Calculated properties

Within DFT (r2SCAN), B on Si's site next to B on Si's site in alpha-quartz SiO2 (space group P3221) (charge -1, C1 symmetry, local vibrational mode: the 3rd highest of 3, shared by the defect's B and B, in a phonon gap) (remark: may lie within the host's longitudinal optical band) is found to have a proportion of the vibrational mode's kinetic energy carried by the defect B with the smaller separation from its closest O of 0.33, a fraction of the mode's kinetic energy on the defect B atom that is farther from its nearest O of 0.19, a kinetic energy distribution (KED) fraction for one silicon atom in the vicinity of the defect of 0.09, a normalized kinetic energy distribution (KED) weight in the mode for a neighboring O atom 1.46 Å away from the defect's B of 0.04, a normalized kinetic energy distribution (KED) weight in the mode for a neighboring O atom 1.43 Å away from the defect's B of 0.03 and a polar angle θ of the displacement relative to c (defect B with the smaller minimum B–O distance) of 55 degrees.

Oᵢ-Hᵢ in 4H-SiC (4H polytype, charge +1, Cs symmetry, local vibrational mode: the 6th highest of 7, in a phonon gap) was studied in DFT (r2SCAN), where its fraction of the mode's kinetic energy localized on the defect's O atom equals 0.47, its fraction of the mode's kinetic energy on a C atom 1.09 Å from the defect's H atom equals 0.09, its fraction of the mode's kinetic energy on a Si atom 1.74 Å from the defect's O atom equals 0.08, its fraction of the mode's kinetic energy on a Si atom 1.75 Å from the defect's O atom equals 0.05, its fraction of the mode's kinetic energy localized on the defect's H atom equals 0.05 and its modal KE fraction (nearby Si, higher value of 2) equals 0.02.

Within DFT (r2SCAN), Hᵢ-N(As) in zinc blende GaAs (space group F-43m, #216) (charge +1, C3v symmetry, local vibrational mode: the 4th highest of 4) is found to have a fraction of the mode's kinetic energy localized on the defect's N atom of 0.81, a fraction of the mode's kinetic energy localized on the defect's H atom of 0.06, a mode KE fraction on one Ga at 2.07 Å from defect N (higher of 2 values) of 0.04, a lower of the kinetic energy distribution (KED) fractions for the 2 gallium atoms 2.07 Å from the defect's nitrogen of 0.04, a fraction of the mode's kinetic energy on a Ga atom 2.08 Å from the defect's N atom of 0.04 and an angular deviation from ⟨111⟩ of the motion of the nitrogen atom in the defect of 0 degrees.

B on Si's site next to C on Si's site in beta-Si3N4 (space group P63/m) (charge +1, Cs symmetry, local vibrational mode: the 4th highest of 4 found about its light atoms, mostly of atoms other than the defect's C and B, in a phonon gap) was studied in DFT (r2SCAN) (remark: further local modes may be missing), where its mode kinetic energy fraction on N at 1.59 Å from the defect B atom (higher value of 2 such neighbors) equals 0.45, its KE(N)/KE(mode) for N at 1.59 Å from defect B (lower ratio of 2 such atoms) equals 0.11, its kinetic energy distribution (KED) fraction for one silicon atom in the vicinity of the defect equals 0.11, its fraction of the mode's kinetic energy localized on the defect's B atom equals 0.09 and its normalized kinetic energy distribution (KED) weight in the mode for a neighboring N atom 1.58 Å away from the defect's B equals 0.07.

Hᵢ-F(O) in monoclinic ZrO₂ (space group P2₁/c, #14) (charge 0, at a 3-fold site of O, C1 symmetry, local vibrational mode: the 2nd highest of 3) was studied in DFT (r2SCAN), where its fraction of the mode's kinetic energy localized on the defect's H atom equals 0.97.

Hᵢ-Al(Ga) in wurtzite GaN (charge +1, Cs symmetry, local vibrational mode: the highest of 6, mainly a stretch of N-H) was studied in DFT (r2SCAN), where its fraction of the mode's kinetic energy localized on the defect's H atom equals 0.94, its normalized kinetic energy distribution (KED) weight in the mode for a neighboring N atom 1.01 Å away from the defect's H equals 0.06 and its inclination to the c axis of the motion of the hydrogen atom in the defect equals 0 degrees.

Within DFT (r2SCAN), C on O's site next to Ti on Hf's site in monoclinic HfO2 (space group P21/c) (charge +4, at a 3-fold site of O, C1 symmetry, local vibrational mode: the 3rd highest of 3) (remark: may lie within the host's longitudinal optical band) is found to have a normalized kinetic energy distribution (KED) weight in the mode for a neighboring O atom 1.34 Å away from the defect's C of 0.43, a normalized kinetic energy distribution (KED) weight in the mode for a neighboring O atom 1.29 Å away from the defect's C of 0.39 and a fraction of the mode's kinetic energy localized on the defect's C atom of 0.12.

Within DFT (r2SCAN), Zn(Si)-C(Si) in diamond cubic Si (charge -1, Cs but nearly C3v symmetry, local vibrational mode: the highest of 3) is found to have a fraction of the mode's kinetic energy localized on the defect's C atom of 0.81, a largest single-atom fractional contribution to the mode kinetic energy among the 3 Si neighbors 1.94 Å away from the C of the defect of 0.12, a squared amplitude of the normalized mass-weighted eigenvector on a Si atom 1.94 Å from the defect C, 2nd largest of 3 such values of 0.04, a 3rd largest fractional contribution to the mode kinetic energy among the 3 Si neighbors 1.94 Å away from the C of the defect of 0.03 and an angular deviation from ⟨111⟩ of the motion of the carbon atom in the defect of 19 degrees.

The point defect Hᵢ in rutile SnO₂ (charge +1, Cs symmetry, local vibrational mode: the 3rd highest of 3, a bend or wag of H across its bond to O) was studied in DFT (r2SCAN), where its fraction of the mode's kinetic energy localized on the defect's H atom equals 0.87, its normalized kinetic energy distribution (KED) weight in the mode for a neighboring O atom 0.99 Å away from the defect's H equals 0.09 and its inclination to the c axis of the motion of the hydrogen atom in the defect equals 0 degrees.

Within DFT (r2SCAN), Si(In)-P(In) in cubic InP (space group F-43m, #216) (charge +1, Cs symmetry, local vibrational mode: the 9th highest of 10 found about its light atoms, in a phonon gap) (remark: the defect has a further local mode, which wasn't calculated; further local modes may be missing) is found to have a squared amplitude of the normalized mass-weighted eigenvector on a nearby In atom (smaller value of 2 such atoms) of 0.03 and an angular deviation from ⟨110⟩ of the motion of the silicon atom in the defect of 13 degrees.

Within DFT (r2SCAN), Hᵢ-Zr(Al) in alpha-Al₂O₃ (charge -1, C3 symmetry, local vibrational mode: the 2nd highest of 2, 2-fold degenerate) is found to have a fraction of the mode's kinetic energy localized on the defect's H atom of 0.93.

Hᵢ-Ca(Ga) in monoclinic Ga₂O₃ (charge 0, at a 6-fold site of Ga, C1 symmetry, local vibrational mode: the highest of 3, mainly a stretch of O-H) was studied in DFT (r2SCAN), where its fraction of the mode's kinetic energy localized on the defect's H atom equals 0.93 and its normalized kinetic energy distribution (KED) weight in the mode for a neighboring O atom 1.00 Å away from the defect's H equals 0.06.

Within DFT (r2SCAN), Hᵢ-P(Se) in 2H-WSe₂ (2H polytype, at the measured lattice, charge 0, C3v symmetry, local vibrational mode: the 4th highest of 4, 2-fold degenerate) is found to have a fraction of the mode's kinetic energy localized on the defect's P atom of 0.81, a fraction of the mode's kinetic energy localized on the defect's H atom of 0.05, a largest single-atom fractional contribution to the mode kinetic energy among the 3 W neighbors 2.38 Å away from the P of the defect of 0.05, a squared amplitude of the normalized mass-weighted eigenvector on a W atom 2.38 Å from the defect P, 2nd largest of 3 such values of 0.04 and a 3rd largest fractional contribution to the mode kinetic energy among the 3 W neighbors 2.38 Å away from the P of the defect of 0.04.

Oᵢ-Al(Ga) in Ga1 In1 O4 Zn1 (space group P2/m, #10) (Ga and Zn ordered in rows, charge +2, C1 symmetry, local vibrational mode: the highest of 5) was studied in DFT (r2SCAN), where its fraction of the mode's kinetic energy localized on the defect's O atom equals 0.59, its fraction of the mode's kinetic energy on one O atom 1.44 Å from the defect O atom equals 0.28 and its fraction of the mode's kinetic energy on one O atom 1.48 Å from the defect O atom equals 0.11.

Within DFT (r2SCAN), V(Zr)-Si(Hf) in ordered Hf₀.₅Zr₀.₅O₂ (space group Pc, #7) (polar orthorhombic phase, Hf and Zr in alternate (001) planes, charge -4, C1 symmetry, local vibrational mode: the 4th highest of 4, mostly of atoms other than the defect's Si) (remark: may lie within the host's longitudinal optical band) is found to have a kinetic energy distribution (KED) fraction for one oxygen atom in the vicinity of the defect of 0.30, a normalized kinetic energy distribution (KED) weight in the mode for a neighboring O atom 1.67 Å away from the defect's Si of 0.21, a normalized kinetic energy distribution (KED) weight in the mode for a neighboring O atom 1.68 Å away from the defect's Si of 0.14, a fraction of the mode's kinetic energy localized on the defect's Si atom of 0.09 and a normalized kinetic energy distribution (KED) weight in the mode for a neighboring O atom 1.63 Å away from the defect's Si of 0.02.

Hᵢ-Ga(Ge) in rutile GeO₂ (charge 0, C1 symmetry, local vibrational mode: the 2nd highest of 3, a bend or wag of H across its bond to O) was studied in DFT (r2SCAN), where its fraction of the mode's kinetic energy localized on the defect's H atom equals 0.96, its normalized kinetic energy distribution (KED) weight in the mode for a neighboring O atom 0.98 Å away from the defect's H equals 0.03 and its inclination to the c axis of the motion of the hydrogen atom in the defect equals 82 degrees.